Calculated properties

| crystal | space group | system | theory | remark | result |
|---|---|---|---|---|---|
| TiNb2Al2 | P4/mbm | Hf substituting for Ti, 1 in 6 | r2SCAN meta-GGA | - | a-axis lattice constant 7.047 Å; lattice constant c 3.453 Å; mean distance between the dopant and its 14 nearest neighbours 3.093 Å; atomic volume change ΔΩ/Ω_0 0.816 % |
| BaCa4Te3Se2 | Cm | - | AK13 | - | m_h* (harmonic average over directions) 0.583 m_0 |
| LaBaTe2 | P4/mmm, #123 | neutral Ba antisite on the La site, 32-atom cell, from the pure elements | DFT (PBEsol) | - | formation enthalpy -0.61 eV |
| ordered In0.4Al0.6P | C2, #5 | - | DFT (PBEsol) | - | minimum interatomic distance 2.363 Å |
| ZnPd7As2Te2 | I4/mmm, #139 | neutral Pd vacancy (6-fold site), 24-atom cell | r2SCAN meta-GGA | - | DOS near E_F (about ±0.4 eV) 0.469 states/eV per atom |
| (001)-oriented NbVO4 surface | I4_1/a, #88 | 7.6 Å film | r2SCAN meta-GGA | - | EA 4.70 eV |
| (100)-oriented Pt4Rh4Ru surface | I4/mmm, #139 | 16.3 Å film | HSE06 hybrid DFT | - | WF 4.75 eV |
| Ti2ZrMoS8 | C2/m | - | HSE06 hybrid DFT | doubtful: it includes the strain energy of another functional's geometry | enthalpy of formation -1.27 eV per atom |
| NiCoIr2 | I4/mmm, #139 | - | PBEsol+SOC | - | DOS near E_F (about ±0.4 eV) 1.424 states/eV per atom; maximum site-projected spin moment 0.670 μ_B; largest single-atom μ_orb (magnitude) 0.052 μ_B |
| SrRh2Sn2 | I4/mmm | (100) surface, 6.6 Å film | PET-OMAD-S (machine-learned potential) | - | surface energy 1.16 J/m² |
| Pt2SnTiSe8 | Cm, #8 | 2D sheet, 1 layer | HSE06+D3 | - | mean NN distance 2.521 Å; thickness d from the bottommost to the topmost atom 3.170 Å; a-axis lattice constant 3.679 Å; cell parameter along the b axis 12.46 Å |
| (100)-oriented In2BSb3 surface | I-4m2, #119 | 6.4 Å film | HSEsol | - | DOS near E_F (about ±0.2 eV) 0.149 states/eV per atom |
| Rh2YB2C | - | (100) slab, about 8 Å thick, with Ir for the outermost Rh | SG4 | - | calculated energy gap 0.00 eV |
| cubic Laves phase Co2Ti | - | substitutional As impurity at the Ti site, 1 in 8 | PET-OMat-S (machine-learned potential) | - | substitution energy 1.20 eV |
| CoRuZrSc | F-43m, #216 | - | HSE06 hybrid DFT | - | calculated energy gap 0.00 eV |
| (11-20)-oriented Cu3Ag5 surface | R3m, #160 | 7.0 Å film | DFT (PBEsol) | - | calculated energy gap 0.00 eV |